First-principles data

* Nb$_{6}$AuBi (Cmcm, No. 63): r2SCAN shear modulus μ 29 GPa, Young's modulus of elasticity 81 GPa
* KAsTeO$_{6}$ (P$\bar{3}$1c, No. 163): r2SCAN shear modulus μ 35 GPa, Young's modulus of elasticity 89 GPa
* Cu(NO$_{3}$)$_{2}$ (Pmc2$_{1}$, No. 26): r2SCAN+U+rVV10 shear modulus μ 8 GPa, Young's modulus of elasticity 22 GPa
* MoB4 (R-3m): LDA shear modulus μ 223 GPa, Young's modulus of elasticity 538 GPa
* HgCd$_{3}$Te$_{2}$Se$_{2}$ (Pmn2$_{1}$, No. 31): r2SCAN+rVV10 shear modulus μ 13 GPa, Young's modulus of elasticity 36 GPa
* Ba$_{6}$CaZr(BO$_{3}$)$_{6}$ (R$\bar{3}$, No. 148): r2SCAN+rVV10 shear modulus μ 39 GPa, Young's modulus of elasticity 100 GPa
* Ba20OTe19 (Cc): r2SCAN+rVV10 shear modulus μ 17 GPa, Young's modulus of elasticity 44 GPa
* Na$_{4}$P$_{2}$Se$_{6}$ (C2/m, No. 12): r2SCAN+rVV10 shear modulus μ 11 GPa, Young's modulus of elasticity 28 GPa